DFT results

According to transition-state theory on r²SCAN+rVV10 (no better than guessing on published processes), the initial uptake of HfCl4 with no inhibitor on bare Cu(111) versus amorphous SiO2 with 4.1 F per nm² (precursor at 10 Pa) (remark: this method missed its lab check on sticking probabilities; first steps on ideal surfaces, not a film's selectivity; one patch of a glass that a learned potential made; the limits are for a further step that takes 1 s or no time; the slab has a lower form; this approach missed its lab check on selectivity) has a lower limit of log10 of the uptake rate on Cu(111) over that on fluorinated SiO2 (150 °C) of 6.7, a lower limit of log10 of the uptake rate on Cu(111) over that on fluorinated SiO2 (250 °C) of 3.1, a lower limit of log10 of the uptake rate on Cu(111) over that on fluorinated SiO2 (350 °C) of 0.7, a upper limit of log10 of the uptake rate on Cu(111) over that on fluorinated SiO2 (150 °C) of 12.4, a upper limit of log10 of the uptake rate on Cu(111) over that on fluorinated SiO2 (250 °C) of 12.9 and a upper limit of log10 of the uptake rate on Cu(111) over that on fluorinated SiO2 (350 °C) of 13.6.